Computed values

We ran r²SCAN+rVV10 on CsKCdPb (Ama2) and found that its energy of formation is -0.25 eV per atom.
We ran HISS on K$_{2}$CuVSe$_{4}$ (1 0 0) (Fddd) (t$_{film}$ = 6.9 Å) (remark: doubtful: the run may have ended in a false, metastable or unconverged electronic or spin state) and found that its calculated band gap is 0.73 eV.
We ran HSE06 on AuBiO$_{2}$ (P2$_{1}$/m) and found that its calculated smallest direct gap is 2.685 eV.
We ran r²SCAN on the (100) surface of Cs4RhO4 (I4/m) (17.2 Å film) (remark: not the ground state) and found that its largest spin moment on one atom is 1.475 μB.